## ZnGaAlO4 [Imma, no. 74]
r2SCAN results
b-axis electron effective mass: 0.31 m0
me*[001]: 0.32 m0
electron effective mass me* along the a direction: 0.33 m0